DFT results

Q: What does PBEsol ΔSCF on r2SCAN geometries give for N on O's site next to Si on Hf's site in monoclinic HfO2 (P21/c) (charge +3, on the O site with 3 Hf at 2.04 to 2.14 Å, atom: Hf with 6 O at 2.02 to 2.20 Å and 1 N at 2.55 Å, 2.2 Å from the defect) (remark: such values missed their lab check, which had only other elements; the frozen core may make Hf's shifts 10 to 20% too large)?
A: The Hf 4f core-electron binding energy shift (ΔCEBE) relative to the pristine lattice is 0.71 eV.

Task: estimate the r2SCAN+rVV10 result for tetrakis(dimethylamido)molybdenum adsorbed on a full inhibitor layer of acetic acid (bound by AcOH + OH* → C2H3O2* + H2O; 3.4 per nm²), less one molecule per cell, on a-SiO2 (4.1 OH/nm²) (surface cell area 1.45 nm²) (remark: one patch of a glass that a learned potential made; the slab has a lower form).
Answer: nearest-neighbour distance from the molecule's Mo to inhibitor O 2.21 Å, Mo height of the precursor above the pristine layer's top heavy atom 0.4 Å and q_Bader of the adsorbed molecule 0.19 e

Task: estimate the HSE06 (partly with r2SCAN force constants) + T-matrix and Boltzmann transport result for interstitial Si in α-aluminum(III) oxide (BTE-RTA, T = 300 K, q = +4, n_def = 1e20 cm⁻³, carrier-phonon scattering not included) (remark: the same calculation in r2SCAN missed its lab check on dopants that give free carriers; the defect's scattering is probably a little low).
Answer: frequency below which phonons contribute 50% of κ_L 3.8 THz and MFP below which phonons contribute 50% of the lattice thermal conductivity 69 nm

Q: What does HSE06 on r2SCAN geometries give for C2/m β-Ga2O3 with 8.33% Sn-for-Ga substitution (3.2×10²¹ dopants per cm³) (r2SCAN cell dimensions of the dopant-free crystal, periodic neutral dopants on 6-coordinate sites with O ligands, local point group m, spin-orbit effects excluded) (remark: this method missed its lab check; the Fermi level is uncertain)?
A: The Fermi energy E_F above the valence-band maximum (VBM) is 5.690 eV and the blue shift of the absorption edge is 1.564 eV.

Task: estimate the BEEF-vdW on rescaled rev-vdW-DF2 geometries result for outward N diffusion at W(110) (nitrogen at 1.8 atoms/nm², resurfacing from the most favorable site at most 2.15 Å deep to the most favorable surface site).
Answer: overall electronic energy barrier (w/o ZPVE) 0.13 eV

Q: What does PW6B95-D3(BJ)//ωB97X-D3(BJ) give for the oxidative addition RhH(CO)3(g) + HI(g) → RhH2I(CO)3(g) (remark: the same calculation in ωB97M-V missed its lab check on transition metals' reaction enthalpies; the path may end in a higher isomer of the product)?
A: The Δ_rH(298 K) is -71.6 kJ mol⁻¹.

Task: estimate the rev-vdW-DF2 result for the reaction Ni(tmeda)Cl2* + SiI3* → Ni(tmeda)Cl* + SiClI3* on Ni-terminated δ-Ni2Si(100) (axes b < a < c) (tmeda: tetramethylethylenediamine) (remark: this method missed its lab check; close to its periodic image, so may depend on the cell's size; only an estimate, as no saddle converged; further bonds break past the saddle).
Answer: E_act vs. separately adsorbed reactants 0.90 eV

Task: estimate the r2SCAN + a Boltzmann size-effect model result for D022 HfGa3 (I4/mmm) (averaged over orientations, single crystal with fully diffuse surfaces) (remark: not checked against measurements; its bulk resistivity comes from a calculation that missed its lab check).
Answer: thin-film resistivity at 295 K and 5 nm thickness 25.3 micro-ohm cm, thin-film resistivity at 295 K and 10 nm thickness 18.6 micro-ohm cm, thin-film resistivity at 295 K and 20 nm thickness 15.0 micro-ohm cm and thin-film resistivity at 295 K and 50 nm thickness 12.8 micro-ohm cm

Q: What does rev-vdW-DF2 give for the splitting of surface-bound NH2 into adsorbed NH and one hydrogen adatom on the silicon-terminated (112) face of tetragonal MoSi2 precovered with 9.7 nitrogen atoms per square nanometer (supercell area of 1.24 nm²) (remark: not checked against measurements; the surface itself rearranges; the layer rearranges into a lower form than its reference; the layer has a lower arrangement that the search missed; may include a further rebuilding of the surface)?
A: The ΔE of reaction with adsorbates at infinite separation is -0.44 eV.

Task: estimate the DFT (PBEsol) result for randomly placed Zr vacancies in ZrSi2 (Cmcm) (2.9 per 100 lattice sites, or 9% of the Zr sites).
Answer: density 4.81 g/cc and volume dilatation referred to a perfect lattice of as many sites (uncertain by no less than 0.5 percentage points) -1.7 %

Q: What does DFT (r2SCAN) give for an O atom (bonded to 1 In and 2 Ga; 3.76 Å from the defect) at an O vacancy holding one H (charge -1; as H on metal; the missing O was bonded to 3 In and 1 Zn; nearest metals Zn at 1.6 Å, In at 1.9 Å, In at 2.4 Å, In at 2.4 Å and Ga at 3.5 Å) in amorphous InGaZnO4 (remark: not checked against measurements; a learned potential made the glass; metals trap two of the electrons, and in HSE06 such forms are almost never as stable as charge +1; without the cell's charged background, about 0.2 eV higher per unit of positive charge; with the core hole its sign may differ)?
A: The O 1s binding energy shift in the initial-state approximation, relative to the O mean in the pristine film is -0.31 eV and the defect-induced initial-state shift in the O 1s binding energy of the same atom is -0.36 eV.

Q: What does DD-RSH-CAM give for Fe on Sc's site in ScAl7N8 (Cm) (an ordered alloy)?
A: The d_min(Fe–N), q = +2 is 1.87 Å, the off-center distance of the Fe dopant, charge state +2 is 0.04 Å, the d_min(Fe–N), q = +1 is 1.91 Å, the off-center distance of the Fe dopant, charge state +1 is 0.01 Å, the d_min(Fe–N), q = 0 is 1.95 Å and the off-center distance of the Fe dopant, charge state 0 is 0.04 Å.

Task: estimate the ωB97M-V//ωB97X-D3(BJ) result for gaseous Se(iPr)2 (name: diisopropylselenium).
Answer: Se 4p contribution to the orbital from which the electron is removed in vertical ionisation 92 %, H 1s contribution to the orbital from which the electron is removed in vertical ionisation 4 % and rms radius of the hole orbital for vertical ionization 1.6 Å

Task: estimate the DFT (r2SCAN) result for B at the Σ5 (310)[001] symmetric tilt grain boundary in fcc Rh (one solute atom per 0.91 nm²) (remark: this method missed its lab check).
Answer: minimum segregation energy over all sites, relative to an interstitial site in bulk Rh (negative if bound) -1.08 eV

Q: What does B2GP-PLYP-D3(BJ)//ωB97X-D3(BJ) give for dissociative electron attachment to gas-phase MoBr2(CO)2 producing MoBr2(CO)⁻ and CO (remark: not checked against measurements)?
A: The thermochemical onset at 0 K is -0.55 eV.

Q: What does LAK on r2SCAN geometries give for an O atom (bonded to 3 Ga; 2.81 Å from the defect) at interstitial H (charge -1; as H on metal; nearest metals Ga at 1.6 Å, Ga at 2.0 Å, Ga at 2.8 Å, In at 3.2 Å and In at 3.2 Å) in amorphous indium gallium oxide with an atomic In:Ga ratio of 1:1 (remark: such values missed their lab check; a learned potential made the glass; usually not the lowest form at this charge)?
A: The ¹⁷O quadrupolar coupling constant C_Q is 5.37 MHz.